Calculated properties

Q: What does MACE-MPA-0 (machine-learned potential) give for CaYSn2 in P4/mmm?
A: The energy of formation is -0.6 eV/atom.

Q: What does RPA@r²SCAN give for LaAsO3 in R3m?
A: The energy of formation is -2.5 eV/atom.

Task: estimate the PBEsol+D3 result for Mg2Cd2HgTe5 in Imm2 (remark: doubtful: it includes the strain energy of another functional's geometry).
Answer: energy of formation -0.5 eV/atom

Task: estimate the SevenNet-l3i5 (machine-learned potential) result for SrYAl4 in F-43m.
Answer: energy of formation -0.4 eV/atom

Q: What does RPA@PBEsol give for SrTi2C2 in I4/mmm (remark: doubtful: it includes the strain energy of another functional's geometry)?
A: The energy of formation is -0.3 eV/atom.

Task: estimate the HSE06 hybrid DFT result for Ra2LaOsO6 in Fm-3m (remark: not the ground state).
Answer: energy of formation -2.4 eV/atom

Task: estimate the PET-OMat-S (machine-learned potential) result for Hg3S2Se in P-4m2.
Answer: energy of formation -0.1 eV/atom

Task: estimate the PET-OMat-S (machine-learned potential) result for LaPtNiAl in R3m.
Answer: energy of formation -0.8 eV/atom

Q: What does optB88-vdW give for GaAl2BP4 in P3m1 (remark: doubtful: it includes the strain energy of another functional's geometry)?
A: The energy of formation is -0.4 eV/atom.

Task: estimate the r2SCAN meta-GGA result for Ag4Pd4Ge in I4/mmm.
Answer: energy of formation -0.1 eV/atom

Task: estimate the DFT (PBEsol) result for Na2Li2BaP2 in R-3m.
Answer: energy of formation -0.7 eV/atom

Task: estimate the r2SCAN meta-GGA result for Zr2PdAu in Fm-3m.
Answer: energy of formation -0.5 eV/atom

Task: estimate the AM05 result for Zr3Ta2Al in Cmmm (remark: doubtful: it includes the strain energy of another functional's geometry).
Answer: energy of formation 0.0 eV/atom

Task: estimate the TM result for CaO2 in Cmcm.
Answer: energy of formation -2.0 eV/atom
Experimentally, CaO2 (CaC2 type, I4/mmm) has a formation enthalpy of -157.5 kcal/mol (298 K).

Q: What does MACE-MPA-0 (machine-learned potential) give for Co5Ga in Cmmm?
A: The energy of formation is -0.1 eV/atom.

Task: estimate the HSE06 hybrid DFT result for Sc2NiGa in P4/mmm.
Answer: energy of formation -0.6 eV/atom

Q: What does r²SCAN-L give for ZrRhAl5 in P4/mmm?
A: The energy of formation is -0.6 eV/atom.

Task: estimate the DFT (PBEsol) result for Ti6InGe in P-6m2.
Answer: energy of formation -0.3 eV/atom

Q: What does WC give for Na2AlGaSe4 in I-42m?
A: The energy of formation is -1.0 eV/atom.

Q: What does HSE06 hybrid DFT give for Ta5W in P4/mmm?
A: The energy of formation is 0.0 eV/atom.

Task: estimate the MACE-MPA-0 (machine-learned potential) result for CsRbPdH4 in P-4n2.
Answer: energy of formation -0.3 eV/atom

Task: estimate the DFT-LDA result for MgSbTe2Br in C2/m (remark: doubtful: it includes the strain energy of another functional's geometry).
Answer: energy of formation -0.7 eV/atom

Task: estimate the r²SCAN+D3(BJ) result for TeSe2 in Cmmm.
Answer: energy of formation 0.1 eV/atom

Task: estimate the DFT-LDA result for AgBS2 in C2/c.
Answer: energy of formation -0.3 eV/atom